DFT results

Calculations on Sc4MgZnO8 [F-43m, #216] with rigid-ion Morse (force field) yield a bulk modulus of 163 GPa. With rVV10, we obtain for V substituting for W (site 2 of 2) in W3MoSe8 [Imm2] (1 in 6) a lattice parameter a of 3.361 Å, a b lattice parameter of 26.09 Å, a c of 5.822 Å, a doped-site bond distance d_avg, averaged over the 6 nearest neighbours of 2.526 Å and a relative change in volume per atom of -0.468 %.